First-principles data

Within r²SCAN, the 119Sn Mössbauer spectrum of MnSn (space group P6/mmm) is found to have an average Mössbauer isomer shift (IS) referenced to CaSnO3 or SnO2 of 1.97 mm/s.

The 119Sn Mössbauer spectrum of PtRh2Sn4 (space group R-3m) was studied in r²SCAN, where its average Mössbauer isomer shift (IS) referenced to CaSnO3 or SnO2 equals 1.81 mm/s.

Within r²SCAN, the 119Sn Mössbauer spectrum of Ce3Pb2Sn5 (space group Cmmm) is found to have an average Mössbauer isomer shift (IS) referenced to CaSnO3 or SnO2 of 2.32 mm/s.

The 119Sn Mössbauer spectrum of PSn2 (space group Cmcm) was studied in r²SCAN, where its average Mössbauer isomer shift (IS) referenced to CaSnO3 or SnO2 equals 2.66 mm/s.

Within r²SCAN, the 119Sn Mössbauer spectrum of Cu2EuSn4Sr (space group Amm2) is found to have an average Mössbauer isomer shift (IS) referenced to CaSnO3 or SnO2 of 1.95 mm/s.

The 119Sn Mössbauer spectrum of Ni3Sn5Sb (space group P2/m) was studied in r²SCAN, where its average Mössbauer isomer shift (IS) referenced to CaSnO3 or SnO2 equals 2.30 mm/s.

The 119Sn Mössbauer spectrum of BaMg6Sn4 (space group P-6m2) was studied in r²SCAN, where its average Mössbauer isomer shift (IS) referenced to CaSnO3 or SnO2 equals 2.01 mm/s.

The 119Sn Mössbauer spectrum of Ca2IrSn8 (space group P4/mmm) was studied in r²SCAN, where its average Mössbauer isomer shift (IS) referenced to CaSnO3 or SnO2 equals 2.43 mm/s.